monoclinic CsRbLiSb (P21/m)
functional: r2SCAN
mean distance from Sb to its 2 nearest neighbours: 2.679 Å

triclinic ordered BaSb0.5As1.5Bi (P1)
functional: r2SCAN
mean distance from Sb to its 2 nearest neighbours: 2.773 Å